Calculated properties

When Sn3N4 in Pnma is calculated with r²SCAN (remark: without LO-TO splitting), the ω_max(Γ) is 750 1/cm. We ran HISS on ZrP2 in P6/mmm (remark: without LO-TO splitting) and found that its ω_max(Γ) is 289 1/cm. When SnSi3C2Ge2 in Pmm2 is calculated with GGA-PBEsol (remark: without LO-TO splitting), the ω_max(Γ) is 787 1/cm. We ran GGA-PBEsol on BaSrBiSbO6 in R3 (remark: without LO-TO splitting) and found that its ω_max(Γ) is 652 1/cm. We ran rev-vdW-DF2 on Sb4Se3 in R-3m (-1% uniaxial strain parallel to [1-100]) (remark: without LO-TO splitting) and found that its ω_max(Γ) is 188 1/cm. When CuAgB2S4 in I-4 ((100) in-plane biaxial strain of +2.4%) is calculated with PET-OMat-S+D3(BJ) (machine-learned potential) (remark: without LO-TO splitting), the ω_max(Γ) is 646 1/cm. When Sr2TiRuO6 in I4/m (P = 5 GPa) is calculated with SevenNet-l3i5 (machine-learned potential) (remark: without LO-TO splitting), the ω_max(Γ) is 780 1/cm. When Cs2CdGeCl6 in Fm-3m is calculated with HSE06 (remark: without LO-TO splitting), the ω_max(Γ) is 264 1/cm. When Ga2Al3P5 in Imm2 is calculated with r²SCAN (remark: without LO-TO splitting), the ω_max(Γ) is 453 1/cm. When Co2AlSi2 in P-3m1 ((10-10) in-plane biaxial strain of +0.75%) is calculated with r²SCAN (remark: without LO-TO splitting), the ω_max(Γ) is 425 1/cm. We ran r²SCAN on NiFe3 in Pmmm (remark: without LO-TO splitting) and found that its ω_max(Γ) is 312 1/cm. When Zr4Ta4AgAu3 in I4mm is calculated with EAM (force field) (remark: doubtful: it relaxed to a cell whose proportions differ from the given one's by over 8%; without LO-TO splitting), the ω_max(Γ) is 178 1/cm. When V5Ni in P2/m ((001) in-plane biaxial strain of +0.5%) is calculated with MEAM (force field) (remark: without LO-TO splitting), the ω_max(Γ) is 318 1/cm. We ran GGA-PBEsol on PdNi2AgSn2 in Cmmm ((100) in-plane biaxial strain of +1.6%) (remark: without LO-TO splitting) and found that its ω_max(Γ) is 233 1/cm. We ran BLYP on YMgLa2 in Fm-3m (remark: without LO-TO splitting) and found that its ω_max(Γ) is 159 1/cm. When RbK2ReO4 in I-4 (+1.6% biaxial strain in the (001) plane) is calculated with r²SCAN (remark: without LO-TO splitting), the ω_max(Γ) is 854 1/cm. We ran GGA-PBEsol on Ca2CN2I2 in C2/m (remark: without LO-TO splitting) and found that its ω_max(Γ) is 2062 1/cm. When LaThN2I in P21/m is calculated with GGA-PBEsol (remark: without LO-TO splitting), the ω_max(Γ) is 597 1/cm. When CaTiF6 in Fm-3m is calculated with LDA (remark: without LO-TO splitting), the ω_max(Γ) is 669 1/cm. When Sc2PdAg in P4/mmm is calculated with GGA-PBEsol (remark: without LO-TO splitting), the ω_max(Γ) is 250 1/cm. When TiTa2Si6 in C222 is calculated with PET-MAD-S 1.6 (machine-learned potential) (remark: without LO-TO splitting), the ω_max(Γ) is 384 1/cm. When TaNiAs in P-62m is calculated with MACE-MPA-0 (machine-learned potential) (remark: without LO-TO splitting), the ω_max(Γ) is 246 1/cm. We ran GGA-PBEsol on K2Li2SnTe4 in Fmm2 ((001) in-plane biaxial strain of +1.2%) (remark: without LO-TO splitting) and found that its ω_max(Γ) is 364 1/cm. We ran r²SCAN on B2PAs in Pmc21 ((001) in-plane biaxial strain of -1.2%) (remark: without LO-TO splitting) and found that its ω_max(Γ) is 794 1/cm.